Crystal & Symmetry & Functional & Remark & ΔH$_{mix}$ relative to InTiF$_5$ (Imm2) and InZrF$_5$ (Imm2) [meV atom⁻¹] \\
\hline
In$_2$ZrTiF$_{10}$ & Cm, monoclinic & r2SCAN & doubtful: it includes the strain energy of another functional's geometry & -1.129 \\